{"formula": "RbCdIrCl6", "sg": "P312", "xc": "r2SCAN meta-GGA", "heat of formation [eV per atom]": -1.3}
{"formula": "LaCu4Al8", "sg": "C2/m", "xc": "r2SCAN meta-GGA", "density of states within about 0.4 eV of the Fermi energy [states/eV per atom]": 0.269}
{"formula": "Mg3Cd3S2Se4", "sg": "Cm, monoclinic", "case": "neutral Mg monovacancy (site 2 of 3), supercell size: 36 atoms", "xc": "r²SCAN+rVV10", "cell spin magnetic moment [μ_B]": 2, "largest on-site spin moment [μ_B]": 0.321}
{"formula": "Ba6As4BiSb", "sg": "P31m, trigonal", "xc": "HSE06 hybrid DFT", "atomic volume [Å³/atom]": 39}
{"formula": "Cs3Ag2Cl3Br2", "sg": "I4/mmm, tetragonal", "xc": "HSEsol", "theoretical bandgap energy [eV]": 2.9}
{"formula": "LiCl2", "sg": "P-1, triclinic", "xc": "SG4", "remark": "doubtful: it includes the strain energy of another functional's geometry", "heat of formation [eV per atom]": -1.2}
{"formula": "Hg5SeTe4", "sg": "I-4", "case": "(100) surface, 5.1 Å film", "xc": "DFT-LDA", "electron affinity [eV]": 3.6}
{"formula": "ScHf4Zn5", "sg": "P4/mmm", "case": "(101) surface, 9.6 Å film", "xc": "r2SCAN meta-GGA", "surface energy γ [J/m2]": 2.0}
{"formula": "C8N4H24BrCl", "sg": "P21", "xc": "MACE-MPA-0 (machine-learned potential)", "atomic volume [Å³/atom]": 10}
{"formula": "Sr4CaAl9", "sg": "R-3m", "xc": "r2SCAN meta-GGA", "density of states within about 0.4 eV of the Fermi energy [states/eV per atom]": 0.409}
{"formula": "Zr2WVC4", "sg": "R3m", "case": "(11-20) surface, 4.7 Å film", "xc": "HSE12s", "vacuum work function [eV]": 3.9}
{"formula": "W4Ni3", "sg": "Cm, monoclinic", "case": "(010)-oriented surface, film thickness 6.6 Å", "xc": "r2SCAN meta-GGA", "remark": "doubtful: the cell's symmetry or starting geometry may have kept it from a lower structure", "vacuum work function [eV]": 4.3}
{"formula": "In6AsSb5", "sg": "Amm2", "xc": "GGA-PBEsol", "density of states within about 0.4 eV of the Fermi energy [states/eV per atom]": 0.358, "modulus of rigidity (Hill average) [GPa]": 20.08, "VRH Young's modulus [GPa]": 52.98, "Poisson's ratio ν_H in the Hill approximation": 0.319, "polycrystalline longitudinal elastic wave velocity v_l [km/s]": 3.240, "polycrystalline shear wave velocity [km/s]": 1.669}
{"formula": "Ti5Ir3", "sg": "P4/mmm", "xc": "HSE06 hybrid DFT", "density of states within about 0.4 eV of the Fermi energy [states/eV per atom]": 0.376}
{"formula": "LaBiO4", "sg": "C2/c", "case": "(001) surface, 8.3 Å film", "xc": "r²SCAN+D3(BJ)-ATM", "surface energy γ [J/m2]": 1.2}
{"formula": "Zr2Ta2WC5", "sg": "C2/m, monoclinic", "case": "(100)-oriented surface, film thickness 13.8 Å", "xc": "HSE06 hybrid DFT", "theoretical bandgap energy [eV]": 0.0}